- wurtzite GaN (space group P6_3mc), Fe–Ca complex (Fe_Ga–Ca_Ga), charge -1, spin 5/2, about Cs symmetry, nucleus: Ga with 4 N at 1.90 to 1.96 Å, 3.21 Å from the atom with the most spin, mean of 2 alike: r2SCAN on HSE06 geometries (remark: the isotropic part lacks core polarization; in a test radical the isotropic part was over 25% off the all-electron value) isotropic ⁶⁹Ga hyperfine coupling a 10.9 MHz, axial ⁶⁹Ga hyperfine coupling b (A∥ = a + 2b) 1.60 MHz
- beta-Ga2O3 (space group C2/m), Li–Ca complex (Li_Ga–Ca_Ga), charge -2, spin 1/2, on the Ga site with 4 O at a mean 1.84 Å and the Ga site with 6 O at a mean 2.00 Å, about C1 symmetry, nucleus: Ga with 6 O at 1.93 to 2.03 Å, 1.93 Å from the atom with the most spin: r2SCAN on HSE06 geometries (remark: the isotropic part lacks core polarization; in a test radical the isotropic part was over 25% off the all-electron value) isotropic ⁶⁹Ga hyperfine coupling a -87.2 MHz, axial ⁶⁹Ga hyperfine coupling b (A∥ = a + 2b) -0.98 MHz
- 3C-GaP, substitutional Cu on the Ga site, charge -1, spin 1/2, about C1 symmetry, nucleus: Ga with 4 P at 2.36 to 2.38 Å, 3.75 Å from the atom with the most spin, mean of 2 alike: DD-PBE0 on HSE06 geometries (remark: the isotropic part lacks core polarization) isotropic ⁶⁹Ga hyperfine coupling a 23.0 MHz, axial ⁶⁹Ga hyperfine coupling b (A∥ = a + 2b) 6.18 MHz